DFT results

compound & symmetry & system & theory & volume [Å³/atom] \\
\hline
rhombohedral MnCo3 & R-3m, no. 166 & - & HSE06 & 12.9 \\
BaPtInSn2 & Imm2 & - & rev-vdW-DF2 & 28.2 \\
monoclinic Mg2ZnO3 & C2/c, no. 15 & - & PET-OMat-S+D3(BJ) (machine-learned potential) & 9.5 \\
orthorhombic Al2AsSb & Pmn2_1, no. 31 & - & r²SCAN & 26.0 \\
trigonal TiTa2W3 & P-3m1, no. 164 & - & EAM (force field) & 16.8 \\
Hf2AgCu & P4mm & - & PET-MAD-S 1.6 (machine-learned potential) & 18.0 \\
monoclinic Nb2AlC & Cm, no. 8 & - & BEEF-vdW & 14.6 \\
tetragonal MgCd2Hg2Se5 & I-4m2, no. 119 & - & HSE06 & 28.6 \\
tetragonal Ca2SrZr2O7 & I4/mmm, no. 139 & - & r2SCAN+D3(BJ) & 14.2 \\
monoclinic AuPS2 & Pm, no. 6 & +1% biaxial strain in the (100) plane & r2SCAN+D4 & 22.4 \\
tetragonal ZrWIr6 & P4/mmm, no. 123 & - & mBEEF & 14.4 \\
tetragonal HfZr4Au & P4/mmm, no. 123 & - & r²SCAN & 22.0 \\
triclinic CaAgGaSe2S & P1, no. 1 & - & HSE06 & 24.7 \\
orthorhombic NbW2CN2 & Amm2, no. 38 & - & PET-OMAD-S (machine-learned potential) & 10.4 \\
trigonal Ga6NP4As & P3m1, no. 156 & - & LC-ωPBE & 18.3 \\
orthorhombic TaRh2B4 & Immm, no. 71 & - & optB88-vdW & 9.7 \\